First-principles data

FeRbSe2 (C2/c, monoclinic) by r2SCAN+rVV10 => theoretical density 4.29 g/cc, E_hull (compound itself excluded from the hull) -51 meV per atom, cohesive energy 3.72 eV per atom
Mg2K2AsP (P4mm, tetragonal) by the study of doping limits (r2SCAN, against HSE06's band edges) => p-type Fermi level limit above Ev -0.37 eV, E_CBM − E_pin for n-type doping -0.16 eV, larger of the n-type and p-type doping limits -0.16 eV
La2TlO2 (I4/mmm, tetragonal) by r2SCAN meta-GGA => bulk modulus B 56 GPa
Co2CaSi2 (Pnma, orthorhombic) by r2SCAN meta-GGA => rms Fermi velocity 2.55 10⁵ m/s, plasma energy along the a direction 2.25 eV, plasma frequency along the b axis 3.66 eV, unscreened plasma frequency along c 1.87 eV
Hf2Sc3B4N3 (P63/mmc, hexagonal) by r2SCAN meta-GGA => shear modulus 202 GPa, Young's modulus E 468 GPa
Rb2CoTe3O12 (P-1) by r2SCAN+U => O2 release energy 1.14 eV per molecule, weight fraction released as O2 in the first step 2.7 %
AlInPtPd3(010) (Pmn21, orthorhombic) by r2SCAN+rVV10 => vacuum work function 4.43 eV
Sr2NF (R-3m) by r2SCAN meta-GGA => shear modulus 38 GPa, Young's modulus E 94 GPa
WTa2C2 (Immm, orthorhombic) by r2SCAN meta-GGA => magnetic moment 0.00 μ_B/atom
TiNa2As2 (Ibam, orthorhombic) by r2SCAN+rVV10 => heat of formation -0.70 eV per atom
KInO2 (R-3m) by DD-r2SCANH with spin-orbit coupling => smallest vertical gap relative to the band gap Eg, both from DD-r2SCANH 0.14 eV
Cu2GaAlSe2S2 (C2) by r2SCAN meta-GGA => theoretical density 4.62 g/cc, E_hull (compound itself excluded from the hull) 30 meV per atom, cohesive energy 3.89 eV per atom
GaNiLa (P4/nmm, tetragonal) by r2SCAN meta-GGA => theoretical density 6.95 g/cc, E_hull (compound itself excluded from the hull) 63 meV per atom, cohesive energy 4.35 eV per atom, DOS(EF) 0.76 per eV per atom
MgF2 (Pbcn), (110) surface by r2SCAN meta-GGA => adsorption energy of CO calculated with this run's functional -0.49 eV, internal bond length r of CO(ads) 1.122 Å
La2CeNiO6 (P4/mmm) by r2SCAN+U => magnetic moment 0.00 μ_B/atom
ReTeSe (P-1, triclinic) by r2SCAN+rVV10 => magnetic moment 0.00 μ_B/atom
KMnS2 (Pnma) by HSE06 hybrid DFT => computed band gap Eg 1.85 eV
Ni2Ti2Hf(40-3) (C2/m, monoclinic), NM calculation by r2SCAN meta-GGA => surface energy per unit area 2.00 J/m^2
Cu3LuO6 (C2/m, monoclinic) by r2SCAN+U+rVV10 => magnetic moment 0.00 μ_B/atom
Ta3HfSi2 (Fmm2, orthorhombic) by r2SCAN meta-GGA => shear modulus 130 GPa, Young's modulus E 323 GPa
ThAgYTe4 (P21/m, monoclinic) by r2SCAN+D4 => theoretical density 6.40 g/cc
Mg2BaN2 (P-3m1, trigonal) by r2SCAN meta-GGA => heat of formation -0.75 eV per atom
Ni7O8(101) (Cmmm, orthorhombic) by r2SCAN meta-GGA => surface energy per unit area 1.11 J/m^2
YNaCs2I6 (P21/c, monoclinic) by r2SCAN+U ΔSCF, scaled to measurement => estimated lowest 4f→5d absorption energy of Ce³⁺ 3.20 eV
Zr9Sc4S24(010) (Cm, monoclinic) by r2SCAN+rVV10 => surface energy per unit area 0.92 J/m^2
pyrochlore Zr2Bi2O7 by r2SCAN meta-GGA => bulk modulus B 166 GPa
TiGa2Sr2Ba2TeO12 (R-3m, rhombohedral) by r2SCAN meta-GGA => theoretical density 6.35 g/cc, cohesive energy 5.32 eV per atom
Sc27Y3Gd2O48 (R-3, rhombohedral) by r2SCAN meta-GGA => heat of formation -3.83 eV per atom
Cs3BS3 (P21/c, monoclinic) by r2SCAN meta-GGA => magnetic moment 0.00 μ_B/atom
Sn6Cu3Ir8Zr7Sc3Li4Sb4 (Pm, monoclinic) by r2SCAN meta-GGA => E_hull (compound itself excluded from the hull) 39 meV per atom
CuZnTi4N3 (P3m1) by OFR2 => heat of formation -1.34 eV per atom
HgAg2SiTe3Se (Cm, monoclinic) by r2SCAN+rVV10 => shear modulus 11 GPa, Young's modulus E 31 GPa